DFT results

β-Si3N4(0001) with 6.0 × 10¹⁴ cm⁻² OH and 6.0 × 10¹⁴ cm⁻² NH, reaction O-H* + MoO2Cl2 → O-MoO2Cl* + HCl at a full inhibitor layer of (dimethylamino)trimethylsilane (bound by SiMe3(NMe2) + H* → SiC3H9* + C2H7N; 2.0 per nm²), less one molecule per cell,, 1.50 nm² surface unit cell, gas-phase pressure of 10 Pa
functional: transition-state theory on HSE06-D3(BJ)//r²SCAN+rVV10
remark: not checked against measurements; the slab has a lower form; with estimated vibrations
log10 of the net rate per site in s⁻¹, ignoring competing reactions (250 °C): 1.4
log10 of the net rate per site in s⁻¹, ignoring competing reactions (400 °C): 1.1
log10 of the net rate per site in s⁻¹, ignoring competing reactions (550 °C): 0.9

free pair of neutral potassium and scandium atoms, lowest-energy spin-unrestricted solution found
functional: scalar-relativistic r²SCAN
expectation value of S² (1.8 Å apart): 2.02
expectation value of S² (2 Å apart): 2.02
expectation value of S² (2.2 Å apart): 2.06
expectation value of S² (2.4 Å apart): 2.10
expectation value of S² (2.6 Å apart): 2.14
expectation value of S² (2.8 Å apart): 2.17

reaction Ni(EtCp)2* → Ni(EtCp)* + (EtCp)* on Ni-terminated δ-Ni2Si(100) (axes b < a < c)
functional: harmonic transition-state theory on rev-vdW-DF2
remark: this method missed its lab check on barriers; the path may rise further; only an estimate, as no saddle converged
log10 of the forward rate constant in s⁻¹ (200 °C): 5.6
log10 of the forward rate constant in s⁻¹ (300 °C): 6.7
log10 of the forward rate constant in s⁻¹ (400 °C): 7.5
log10 of the backward rate constant in s⁻¹ (300 °C, per site at unit coverages): -15.5
log10 of the reaction probability per collision from the gas (300 °C): 0.0

gaseous WFCl2, name: dichlorofluorotungsten
functional: binary-encounter-Bethe (BEB) theory on Hartree-Fock orbitals with an ωB97M-V threshold
remark: not checked against measurements; Hartree-Fock's electronic state may differ from DFT's
total electron-impact ionization cross section at 70 eV: 11.1 Å²
total electron-impact ionization cross section at 100 eV: 10.9 Å²
total electron-impact ionization cross section at 200 eV: 8.88 Å²
total electron-impact ionization cross section at 500 eV: 5.32 Å²
total electron-impact ionization cross section at 1000 eV: 3.25 Å²

TiCl4 over Ru(0001) partly covered by a (2×2) O adlayer of one-quarter monolayer in hcp threefold hollows, undissociated, 0.99 molecules/nm²
functional: vdW-DF2
remark: partly dissociated, with a bond stretched by over 18%; at best metastable, as a reacted form is lower in r2SCAN+rVV10; a bond of the surface opens
shortest bond from adsorbate Ti to surface O: 1.74 Å

O-site F dopant in a-Ga2O3, at an O site with original Ga–O bond lengths of 1.86, 1.89 and 1.96 Å
functional: HISS
remark: a learned potential made the glass; not checked against measurements; one site in one model
reaction energy of filling the O vacancy (negative if favourable) (from ½F2, charge 0 when empty and +1 when filled, Fermi level at the conduction band minimum): -3.61 eV
reaction energy of filling the O vacancy (negative if favourable) (from ½F2, charge +2 when empty and +1 when filled, Fermi level at the conduction band minimum): -5.73 eV

a free-standing (0001) film of 3 cation layers cut from wurtzite (P63mc) GaN, 2×2 cell, with 1 × (N³⁻ added on the positive face and N³⁻ taken off on the negative face) per 35 Å² cell
functional: r²SCAN+rVV10
remark: not checked against measurements
mean bond length in cation layer 1 (counted from the polarization's positive face): 1.965 Å
mean bond length in cation layer 2 (counted from the polarization's positive face): 1.949 Å
mean bond length in cation layer 3 (counted from the polarization's positive face): 1.885 Å

wurtzite Al0.67Sc0.33N doped with 8.33% Y on the cation sites, (0001) monodomain film, in-plane biaxial strain +1%, a single quasi-random Al28Sc16Y4N48 configuration
functional: r²SCAN
remark: not checked against measurements
piezoelectric constant e33: 2.84 C/m²
piezoelectric constant e31: -0.71 C/m²
piezoelectric constant e15: -0.19 C/m²
piezoelectric constant e31,f of a clamped film: -2.76 C/m²

non-crystalline In–Ga–Zn oxide with [In]:[Ga]:[Zn] = 2:2:1, In atom (bonded to 7 O at 2.11 to 2.47 Å), no defects, quench #2
functional: r²SCAN with semicore states
remark: such values missed their lab check, which had only other elements; a learned potential made the glass
quadrupole coupling C_Q of ¹¹⁵In: 228 MHz

bare Cu(111), reaction Hacac → C5H7O2* + H* (by C-H scission; Hacac = acetylacetone (enol)), 0.88 nm² cell, gas at 10 Pa
functional: transition-state theory on r²SCAN+rVV10
remark: this method missed its lab check on sticking probabilities; assumes that the H is carried off
log10 of the net rate per site in s⁻¹, ignoring competing reactions (150 °C): -0.8
log10 of the net rate per site in s⁻¹, ignoring competing reactions (250 °C): -0.9
log10 of the net rate per site in s⁻¹, ignoring competing reactions (350 °C): -0.9
log10 of the net rate per site in s⁻¹, ignoring competing reactions (450 °C): -0.9

Rh [Fm-3m, no. 225], migration of the B interstitial, path: the lowest for long-range travel
functional: r²SCAN
remark: the same calculation in PBEsol missed its lab check
migration volume (positive if pressure raises the barrier): 3.2 Å³
slope of the migration barrier with tensile biaxial strain in the (111) plane (minimum over orientations): -184 meV/%
slope of the migration barrier with tensile biaxial strain in the (111) plane (maximum over orientations): -47 meV/%
slope of the migration barrier with tensile strain under uniaxial stress along [100]: -22 meV/%

free pair of neutral zirconium and niobium atoms, ΔE = E_pair − ΣE_atom, lowest electronic state identified
functional: scalar-relativistic MP2
remark: not checked against measurements
interaction energy (0.3 Å apart): 10004.9 eV
interaction energy (0.5 Å apart): 2425.5 eV
interaction energy (0.6 Å apart): 1342.0 eV
interaction energy (0.7 Å apart): 805.0 eV
interaction energy (0.8 Å apart): 498.2 eV
interaction energy (0.9 Å apart): 307.4 eV

the reaction SiICH2CHCH2* → SiCH2CHCH2* + I* on Si-terminated CoSi2(111)
functional: harmonic transition-state theory on RPBE//rev-vdW-DF2
log10 of the forward rate constant in s⁻¹ (200 °C): 9.1
log10 of the forward rate constant in s⁻¹ (300 °C): 9.8
log10 of the forward rate constant in s⁻¹ (400 °C): 10.4
log10 of the backward rate constant in s⁻¹ (300 °C, per site at unit coverages): 3.6

O⁺ fragment ion production via e⁻ + ClNO2 → ClNO + O⁺ + 2e⁻ in the gas phase
functional: CCSD(T)//ωB97X-D3(BJ)
remark: not checked against measurements
thermochemical threshold energy at 0 K: 16.39 eV

oxygen vacancy in amorphous InGaZnO4 (cooling rate 270 K/ps), 168-atom supercell, sample 4
functional: HSE06 + transition-state theory with r²SCAN prefactors
remark: a learned potential made the glass; not checked against measurements; corrected for the glass's own relaxation
log10 of the defect's diffusivity in cm²/s (at 100 °C, Fermi level at the conduction band minimum, with trapping at charge 0): -25.8
log10 of the defect's diffusivity in cm²/s (at 200 °C, Fermi level at the conduction band minimum, with trapping at charge 0): -20.7
log10 of the defect's diffusivity in cm²/s (at 300 °C, Fermi level at the conduction band minimum, with trapping at charge 0): -17.3
log10 of the defect's diffusivity in cm²/s (at 400 °C, Fermi level at the conduction band minimum, with trapping at charge 0): -15.0

fifth transition state in the aqueous cleavage of the Si-N bond of Si(NH2)3-N(CH3)SiH3 (a cluster model of SiCN) by acid hydrolysis with H3O⁺, 3 further explicit waters, etchant at 1 mol/L, associative path; at this point: H transfer
functional: B3LYP-D4/C-PCM
Si-N distance (bond to the leaving group): 1.905 Å
magnitude of the imaginary frequency: 966 cm-1

gas-phase elimination of atomic fluorine from CF3SO3H⁺ yielding CF2SO2OH⁺, parent molecule: trifluoromethanesulfonic acid
functional: ωB97M-V//ωB97X-D3(BJ)
remark: not checked against measurements
dissociation energy at 0 K: 2.71 eV

O on N's site in a stack of orthorhombic Hf0.5Zr0.5O2 between TiN(111) electrodes with 5.6 more O per nm², within the electrode, d = 1.1 Å from interface 1, site with 6 Ti bonds, 6.3×10¹³ cm^-2
functional: PBEsol
remark: one site in one model; the oxide holds a little charge at the Fermi level; only its sign was checked against measurements
shift of the electron barrier (positive if the effective work function rises): 0.00 eV

4H-SiC with SiO2 films on its polar faces, Si atom (bonded to 1 O at 1.61 Å, 2 C at 1.86 to 1.88 Å and 1 Si at 2.17 Å; bonded to the added Si; 0.6 Å into the 4H-SiC from the interface at the Si face (0001) of 4H-SiC) at Si on C's site (charge 0; 1.1 Å into the 4H-SiC from the interface at the Si face (0001) of 4H-SiC) in a stack
functional: PBEsol ΔSCF on HSE06 geometries
remark: atoms' shifts narrowly missed their lab check; one small model of the interface; the frozen core made Si's shifts 12% too large in test molecules
core-level Si 2p binding-energy shift (relative to the same atom without the defect): -0.68 eV
initial-state part of the Si 2p shift (relative to the same atom without the defect): -0.53 eV
final-state (screening) part of the Si 2p shift (relative to the same atom without the defect): -0.15 eV

gaseous Ir(PF3)3, name: tris(trifluorophosphine)iridium
functional: ωB97M-V//ωB97X-D3(BJ)
Ir 5d share of the orbital emptied by vertical ionization: 34 %
P 3p share of the orbital emptied by vertical ionization: 23 %
P 3s share of the orbital emptied by vertical ionization: 16 %
F 2p share of the orbital emptied by vertical ionization: 9 %
Ir 6s share of the orbital emptied by vertical ionization: 6 %
share of the orbital emptied by vertical ionization that lies outside the free atoms' occupied shells: 10 %

bare (110) face of molybdenum, reaction OctPO3H2 → C8H18O3P* + H* (by O-H scission; OctPO3H2 = octylphosphonic acid), 1.54 nm² supercell
functional: RPBE//r²SCAN+rVV10
remark: not checked against measurements
reaction energy (from the separated reactants to the adsorbed products, with the surface annealed): -1.65 eV

amorphous InZnO_x (In/Zn = 1/2), In atom (with a share of the trapped electrons; neighbours O at 2.12, 2.13, 2.22, 2.28 and 2.52 Å; nearest metal Zn at 2.67 Å; 1.97 Å from the defect) at an O vacancy (charge 0; the missing O was bonded to 2 In and 2 Zn; nearest metals In at 2.0 Å, Zn at 2.0 Å, Zn at 2.1 Å, In at 2.4 Å and Zn at 3.4 Å)
functional: HSE06 on r²SCAN geometries
remark: such values missed their lab check, which had only other elements; a learned potential made the glass; it may ionize in a larger cell
quadrupole coupling C_Q of ¹¹⁵In: 204 MHz
field-gradient asymmetry η: 0.30

H-covered Si(001)-2×1, strained by −1.5% in its plane, reaction Ge (second layer) + Si (top layer) → Ge (top layer) + Si (second layer) (direct exchange between the top two layers; the two bonded atoms swap places directly, with no adatom or vacancy to help), 2.29 nm² cell
functional: rev-vdW-DF2//r²SCAN+rVV10
remark: not checked against measurements; a spin crossing wasn't calculated; a structure isn't fully relaxed; its electronic state is in doubt
activation barrier: 3.23 eV
reverse barrier: 3.14 eV

free pair of neutral platinum and bismuth atoms, pair potential normalized to the Coulomb repulsion of the bare nuclei, lowest electronic state obtained
functional: scalar-relativistic r²SCAN
remark: not checked against measurements; lacks spin-orbit coupling, which matters here
screening function (1.2 Å apart): 0.00212
screening function (1.3 Å apart): 0.00149
screening function (1.4 Å apart): 0.00103
screening function (1.5 Å apart): 0.000696
screening function (1.6 Å apart): 0.000450
screening function (1.8 Å apart): 0.000152

decomposition of surface-bound SiI3N(CH3)2 to surface-bound N(CH3)2 and SiI3 on silicon-terminated TaSi2(10-12)
functional: RPBE//rev-vdW-DF2
remark: not checked against measurements
reaction energy (each species adsorbed separately): -1.06 eV

cyclo[CCHCHCHCH]* → CHCHCHCHC* on Ni(111)
functional: r²SCAN+rVV10//rev-vdW-DF2
remark: not checked against measurements
reaction energy (each species adsorbed separately): -0.37 eV

low quartz (SiO2), N_{O}, charge 0, spin 1/2, about C1 symmetry, nucleus: O with 2 Si at 1.61 to 1.62 Å, 2.74 Å from the atom with the most spin
functional: r²SCAN on HSE06 geometries
remark: in a test radical the isotropic part was over 25% off the all-electron value
isotropic ¹⁷O hyperfine coupling a: -0.61 MHz
axial ¹⁷O hyperfine coupling b (A∥ = a + 2b): -2.27 MHz

gaseous Al(iPr)Cl, name: chloro(isopropyl)aluminium
functional: r²SCAN-D4//ωB97X-D3(BJ)
remark: not checked against measurements
vertical ionization energy: 7.53 eV
vertical electron affinity: 1.00 eV
adiabatic electron affinity: 1.37 eV
anion vertical detachment energy: 1.66 eV

amorphous In-Ga-Zn oxide (In:Ga:Zn = 4:2:3), O atom (bonded to 2 Ga and 1 Zn; 2.91 Å from the defect) at interstitial H (charge -1; as a hydroxyl; nearest metals Zn at 2.5 Å, Zn at 2.5 Å, In at 2.6 Å, In at 2.9 Å and In at 3.0 Å)
functional: HSE06 on r²SCAN geometries
remark: such values missed their lab check; a learned potential made the glass; it may ionize in a larger cell; metals trap two of the electrons, and in HSE06 such forms are almost never as stable as charge +1
quadrupole coupling C_Q of ¹⁷O: 5.81 MHz

otherwise H-passivated Si(001)-(2×1) surface, band of the Si-H stretch of SiH bonded to Cl and two Si (one mode per cell) at the reacting site before the step Cl* + H* → HCl(g) (with one atom from each of two neighbouring top atoms that aren't dimerised (SiH-Cl and SiH-H); each site atom also has an outer H), cell area 2.4 nm²
functional: PBEsol
harmonic wavenumber: 2057 cm-1

sixth transition state in the aqueous cleavage of the Si-N bond of Si(NH2)2(OH)-N(SiH3)2 (a cluster model of silicon nitride) by HF, 3 further explicit waters, etchant at 1 mol/L, associative path; at this point: Si-N breaks
functional: ωB97M-V/SMD//B3LYP-D4
Si-N Wiberg bond order (bond to the leaving group): 0.16
intrinsic atomic orbital charge on the central Si: 1.82 e
intrinsic atomic orbital charge on the leaving N: -1.13 e

Al(C2H5)2(hfac) adsorbed on Al-terminated θ-CuAl2(001), hfac: hexafluoroacetylacetonate
functional: rev-vdW-DF2
remark: this method missed its lab check on binding energies
harmonic free energy of adsorption at 10 Pa (200 °C): -0.98 eV
harmonic free energy of adsorption at 10 Pa (300 °C): -0.65 eV
harmonic free energy of adsorption at 10 Pa (400 °C): -0.32 eV